DFT results

Compound, System, Functional, Remark, "E_TS − E_IS, with the reactants adsorbed separately as the initial state [eV]"
ALD surface step RhF6* + Zn* → RhF5* + ZnF* on Rh(111) with 15.9 nm⁻² of preadsorbed Zn, simulation cell of 1.01 nm² in the surface plane, optB88-vdW//rev-vdW-DF2, "the same calculation in rev-vdW-DF2 missed its lab check on clean surfaces' barriers; it may split as it lands; the barrier may be too low, as DFT didn't follow the whole path; a lower minimum lies just before the saddle; DFT didn't follow the whole path; the top lies below the separated reactants or products", -0.24
reaction Ir(cod)(Cp)* + H* → Ir(cod)* + CpH* on Ir(100), "cod: 1,5-cyclooctadiene", RPBE//rev-vdW-DF2, "the path may rise further; only an estimate, as no saddle converged", 0.36